First-principles data

At the DFT-PBEsol level, HgCaC4N4S4 (space group #82) (remark: without LO-TO splitting) shows a highest-frequency Γ mode without LO–TO splitting of 2122 1/cm.
According to optB88-vdW, RuAsSe (space group #14) (keeping the FeAsSe lattice) has a calculated smallest direct gap of 1.012 eV.
At the hybrid DFT (HSE06) level, Au2KPSe4 (space group #23) (at a pressure of 3 GPa) shows an a-axis length of 6.416 Å, a lattice constant b of 7.829 Å, a unit cell dimension c of 8.133 Å, a density of 6.340 g/cm3, a mean NN distance of 2.413 Å and a distance from phosphorus to the closest atom in its first coordination shell of 2.217 Å.
According to hybrid DFT (HSE06), RhPdAs (space group P4/nmm) has a volume per atom of 15.3 Å^3/atom.
According to hybrid DFT (HSE06), FeFrF6 (space group #166) (remark: doubtful: two programs disagree under PBEsol) has a unit cell dimension c of 8.189 Å.
At the DFT (r2SCAN) level, ZnCdMg2Se4 (space group #38) (remark: without LO-TO splitting) shows a highest-frequency Γ mode without LO–TO splitting of 302 1/cm.
According to PBE0-1/3, CaO2 (space group #71) has a calculated smallest direct gap of 6.354 eV.
At the r²SCAN+rVV10 level, Ga2MnS4 (space group #82) (-3% equibiaxial strain in (001)) shows a net magnetization of 0.71 μB/atom.
At the hybrid DFT (HSE06) level, RhP (space group Pnma) (on the lattice of CoP) shows an electronic DOS in a window of about ±0.2 eV centered on the Fermi energy of 0.240 states/eV per atom.
At the r²SCAN+rVV10 level, Ga4PAsSb2 (space group #160) (at a pressure of 3 GPa) shows a volume per atom of 23.8 Å^3/atom.
According to hybrid DFT (HSE06), CuLaCa2Ba (space group #123) (remark: doubtful: it includes the strain energy of another functional's geometry) has a ΔEf of 0.03 eV atom⁻¹.
According to DFT (LDA), SnCs2Cl3I (space group #107) has a single-crystal elastic constant C13 of 8.26 GPa, a single-crystal elastic constant C33 of 35.20 GPa, a single-crystal elastic constant C44 of 1.27 GPa and a νH of 0.366.